Calculated properties

crystal & space group & system & functional & remark & result \\
\hline
a-In–Ga–Zn–O with cation ratio In:Ga:Zn = 4:1:1 & - & In atom (bonded to 5 O; 3.93 Å from the defect) at an O vacancy with one H 4.0 Å away (charge -1; as H on metal; the missing O was bonded to 4 In; the metals nearest to the vacant site are In at 1.7 Å, In at 1.9 Å, In at 2.0 Å, Zn at 3.7 Å and Ga at 3.8 Å) & HSE06 on r2SCAN geometries & such values missed their lab check, which had only other elements; a learned potential made the glass; metals trap two of the electrons, and in HSE06 such forms are almost never as stable as charge +1 & ¹¹⁵In NQCC (C_Q) 270 MHz \\
a-SiO$_{2}$ with 4.1 surface OH sites per nm² & - & band of the C-C stretch of CH bonded to two C and Ru (the lower in wavenumber of 2 such; one mode per cell) at the reacting site before the step O-H* + O-Ru(C5H5)* → (O)2Ru* + CpH (earlier: RuCp2 binds at O-H and loses Cp as CpH), A$_{cell}$ = 1.5 nm² & DFT-PBEsol & not checked against measurements; one small patch, and a learned potential made the glass; rough, from few k-points & I$_{IR}$ per cell (in-plane, x + y) 9.7 km/mol \\
AlN in the flat-layer P6_3/mmc-type hexagonal structure (planarity imposed), with Li on 12.5% and Hf on 25% of cation sites & - & relaxed lattice parameters and positions (zero stress), one Al$_{30}$Hf$_{12}$Li$_{6}$N$_{48}$ SQS, no configurational averaging & r2SCAN+rVV10 & not checked against measurements & relative energy (wurtzite phase = 0) 32.7 meV per formula unit \\
isolated Sb adatom on the clean, Ti-terminated TiN(111) surface & - & - & rev-vdW-DF2 & the program warned about an electronic state & closest Ti separation at the diffusion saddle point (lowest-barrier hop) 2.73 Å; adatom z coordinate at the saddle point of the easiest hop, with the clean surface's topmost atom at z = 0 2.18 Å; q$_{Bader}$ at the saddle point of the easiest hop -0.89 e; magnitude of the Hirshfeld atomic spin population N↑ − N↓ of the adatom at the easiest hop's saddle point 0.01 μ_B \\
reaction HCl* → Cl* + H* on Ni-terminated δ-Ni2Si(100) (axes b < a < c) precovered with 3.8 SiCl per nm² & - & lateral cell area: 1.05 nm² & RPBE//rev-vdW-DF2 & any barrier to entering the layer is left out & TS energy vs. gas-phase reactant -0.03 eV \\
BN & P6$_{3}$mc, #186 & B4 structure, tensile axis ∥ [2-1-10], uniaxial stress state & DFT-r2SCAN & not checked against measurements; approximate; only a few wavevectors were tested & ideal strength (true stress, limited by elastic instability) 85.0 GPa; tensile ε$_{eng}$ at instability onset 15.3 % \\
bare Ru(0001) & - & C atom (bonded to O and Cr, and to 3 Ru of the surface; one of 3 alike) of intact adsorbed Cr(CO)6, coverage 0.99 per nm² & r2SCAN+rVV10 & at best metastable, as a reacted form is lower & C-O bond distance 1.25 Å; C-Cr bond distance 1.98 Å; d$_{min}$(C_ads–Ru_surf) 2.14 Å; longest C–Ru bond length to the surface 2.23 Å; vertical position with respect to the top non-H surface atom prior to adsorption 1.6 Å \\
adsorbate-free Mo(110) & - & one impact of a neutral 25 eV He atom, perpendicular incidence, nominal impact point 0.1 Å from the topmost Mo, incidence axis 0.10 Å from Mo in the top layer and 1.47 Å from Mo 2.1 Å below that layer, T$_{s}$ = 0 K, evaluated at the projectile's force maximum & PBEsol on r2SCAN geometries & not checked against measurements; one trajectory, not a mean & potential energy V (zero for the slab at rest with the projectile far away) 23.31 eV \\
aqueous conversion of [TiO(C2H4O2)(OH)2]²⁻ (distorted square pyramidal, singlet, ligand bound by 2 alcohol O) to [Ti(C2H4O2)(OH)4]²⁻ (octahedral, singlet, ligand bound by 2 alcohol O) & - & balanced by liquid water; ligand, in any protonation state: ethylene glycol & PBE0-D3(BJ)/SMD//B3LYP-D4 with no outer waters & not checked against measurements & ΔG°(25 °C) 11.9 kJ mol⁻¹ \\
diffusion of the pair of substitutional Ru and a vacancy on Al sites along the Σ3 (112)[1-10] symmetric tilt grain boundary in L12 Al3Sc & - & - & DFT-r2SCAN & not checked against measurements & barrier height for diffusive migration along [1-10] 1.61 eV; barrier height for diffusive migration along [11-1] 1.85 eV; migration barrier along the easiest direction, referenced to bulk -0.42 eV; migration barrier in the easiest direction minus the bulk's, plus the segregation energy -1.05 eV \\
H$_{2}$O$_{2}$-induced Ge–Si bond oxidation in aqueous medium for a cluster mimicking SiGe beneath a native oxide film (Ge(OSiH$_{3}$)(SiH$_{3}$)$_{2}$-SiH$_{3}$) & - & 1 M etchant, +3 explicit H2O, multi-step oxidation & PBE0-D3(BJ)/SMD//B3LYP-D4 & this method missed its lab check; ωB97M-V's barriers for Ge and SiGe are far above those from measured etch rates & base-10 logarithm of the per-bond Eyring rate in s⁻¹ at 25 °C and an etchant concentration of 1 mol L⁻¹ -4.0 \\
hexagonal GaN & - & N-Fe pair (N$_{i}$–Fe$_{Ga}$), charge +2, spin 2, about C1 symmetry, nucleus: Ga with 4 N at 1.94 to 1.97 Å, 3.26 Å from the atom with the most spin & PBEsol on HSE06 geometries & may be spin-contaminated; the sign means little, as η is near 1 & e²qQ/h for ⁶⁹Ga 6.68 MHz \\
InAl3P4 & P-43m & Ir on In's site, an ordered alloy & DFT-HSE06 & - & FWHM at 300 K of the luminescence from hole capture by a centre of charge -1 0.29 eV \\
bare Cu(111) slab & - & surface Cu atom (bonded to 9 Cu, and to O of the adsorbate; 0.1 Å above the adsorbate-free surface's top heavy atom) beside intact adsorbed POCl3, adsorption density 1.14 nm⁻² & PBEsol ΔSCF on r2SCAN+rVV10 geometries & its lab check passed, but had no case like this; at best metastable, as a reacted form is lower & Cu 2p3/2 binding energy (referenced to the Fermi level, calibrated to one measured line) 932.46 eV; Cu 2p3/2 core-level shift with respect to the substrate line -0.35 eV \\
Br-covered InP(110) at a coverage of 2.7 Br atoms/nm², starting from the clean surface & - & reaction Br(g) → Br(surface), A = 1.47 nm² per surface cell & rev-vdW-DF2//r2SCAN+rVV10 & r2SCAN+rVV10 missed its lab check on metals; a rebuilt layer, which a real surface needn't reach & average ΔE of reaction over the coverage range from zero to the present coverage -2.89 eV \\
missing O atom near the interface of amorphous SiO$_{2}$ with amorphous InGaZnO$_{4}$ & - & distance from interface 2 into the amorphous SiO$_{2}$: 5.6 Å & DFT-r2SCAN & one site in one model; the same calculation in HSE06 missed its lab check & (+2/0) charge transition level above the a-InGaZnO$_{4}$ VBM 1.36 eV \\
a-In–Ga–Zn–O with cation ratio In:Ga:Zn = 2:3:1 & - & Ga atom (neighbours O at 1.93, 2.01, 2.05, 2.09 and 2.28 Å; H at 1.54 Å; nearest metal Ga at 3.02 Å; 1.54 Å from the defect) at interstitial H (charge -1; as H on metal; nearest metals Ga at 1.5 Å, Ga at 2.5 Å, Ga at 2.7 Å, In at 2.9 Å and In at 3.2 Å) & LAK ΔSCF on r2SCAN geometries & not checked against measurements; a learned potential made the glass; usually not the lowest form at this charge; without the cell's charged background, about 0.2 eV higher per unit of positive charge & XPS chemical shift ΔE$_{b}$ of the Ga 2p level relative to its mean in the defect-free film -0.82 eV \\
heavily vanadium-doped 3C-SiC (F-43m, doping concentration 1.5×10²¹ cm⁻³, 3.12% Si-site substitution) & - & ordered doping, neutral -42m-symmetry centers, lattice parameters constrained to undoped r2SCAN values, excluding spin-orbit coupling & LAK on r2SCAN geometries & not checked against measurements; another form is close in energy, and other methods may prefer it; other states lie between the host-like edges & calculated doping-induced change in the separation of the host-like conduction and valence band edges 0.077 eV \\
OH- and H-covered GaAs(110), each outermost Ga bearing one OH and each outermost As one H & - & reaction O-H* + SiH3(NiPr2) → O-SiH3* + HNiPr2 (first ligand exchange), lateral cell area of 1.35 nm² & r2SCAN+rVV10 & - & Bader atomic charge Q(O) of the reacting atom in the transition-state structure -1.30 e; Bader atomic charge Q(H) of the reacting atom in the transition-state structure 0.55 e; Bader atomic charge Q(Si) of the reacting atom in the transition-state structure 2.89 e; Bader atomic charge Q(N) of the reacting atom in the transition-state structure -1.42 e \\
ferroelectric o-phase (Pca21) HfO$_{2}$ (111) layer between two grounded Ru (0001) contacts & - & 6 cation planes thick, hcp Ru strained to fit the film, abrupt single-domain model, polarization counted from cubic fluorite, with 1/2 O removed for each outermost cation at its top interface, at the top electrode & RPBE on r2SCAN+rVV10 geometries & the same calculation in r2SCAN+rVV10 missed its lab check; includes any change in the interface's bonding & change in the interfacial barrier E$_{C}$ − E$_{F}$ on ferroelectric switching (P away from minus toward the electrode) 0.08 eV \\
a-In–Ga–Zn–O with cation ratio In:Ga:Zn = 1:2:1 & - & In atom (bonded to 5 O; to 6 O without the defect; 2.11 Å from the defect) at an O vacancy (charge 0; the missing O was bonded to 2 In, 1 Ga and 1 Zn; nearest metals Zn at 1.7 Å, In at 2.1 Å, In at 2.1 Å, Ga at 2.5 Å and In at 3.3 Å) & LAK on r2SCAN geometries & such values missed their lab check, which had only other elements; a learned potential made the glass & ¹¹⁵In NQCC (C_Q) 195 MHz \\
monoclinic ZrO$_{2}$ & - & Ti-Sr pair (Ti$_{Zr}$–Sr$_{Zr}$), most stable geometry for each charge state & DFT-HSE06 & the pair may not be bound; the supercell may bias an open shell's anisotropy; not checked against measurements & ΔE$_{f}$ (q = -3, E$_{F}$ = E$_{VBM}$) at a hydrostatic volume change ΔV/V$_{0}$ = -1.5% 269 meV; ΔE$_{f}$ (q = -3, E$_{F}$ = E$_{VBM}$) at a hydrostatic volume change ΔV/V$_{0}$ = +1.5% -238 meV; strain-induced shift in formation energy under -2% in-plane biaxial strain on (001), q = -3, E$_{F}$ = E$_{VBM}$ 668 meV; strain-induced shift in formation energy under +2% in-plane biaxial strain on (001), q = -3, E$_{F}$ = E$_{VBM}$ -545 meV; formation energy change ΔE$_{form}$ at the VBM for defect charge -3 (uniaxial stress ∥ [100], -1% strain) 180 meV; formation energy change ΔE$_{form}$ at the VBM for defect charge -3 (uniaxial stress ∥ [100], +1% strain) -185 meV \\
amorphous HfO$_{2}$ with 6.7 F atoms/nm² & - & O atom (bonded to H and C; donating an H bond to F) of intact adsorbed HCOOH, adsorption density 0.84 nm⁻² & r2SCAN ΔSCF on r2SCAN+rVV10 geometries & its lab check passed, but had no case like this; one small patch, and a learned potential made the glass; the surface is metastable, as it has a lower form; at best metastable, as a reacted form is lower; a bond of the surface opens & O 1s XPS shift due to initial-state effects, measured from the substrate's own peak 2.54 eV \\
non-crystalline Ga$_{2}$O$_{3}$ & - & Ga atom (with a share of the trapped electrons; neighbours O at 1.89, 1.91 and 2.00 Å; nearest metal Ga at 2.46 Å; 2.48 Å from the defect) at interstitial H (charge -1; as a hydroxyl; nearest metals Ga at 2.5 Å, Ga at 2.6 Å, Ga at 3.1 Å, Ga at 3.1 Å and Ga at 3.2 Å) & HSE06 ΔSCF on r2SCAN geometries & not checked against measurements; a learned potential made the glass; metals trap two of the electrons; includes a lasting rearrangement of the glass; without the cell's charged background, about 0.2 eV higher per unit of positive charge & XPS chemical shift ΔE$_{b}$ of the Ga 2p level relative to its mean in the defect-free film -0.86 eV \\